{"formula": "V4Co5As5", "sg": "I-4", "xc": "r2SCAN meta-GGA", "mh (∥ ab) [m_e]": 9.5, "mh* (∥ c) [m_e]": 2.2}
{"formula": "SrMn2(PO4)2", "sg": "P-1, triclinic", "xc": "r2SCAN+U", "hole mass mh at 5 degrees from [101] [m_e]": 26}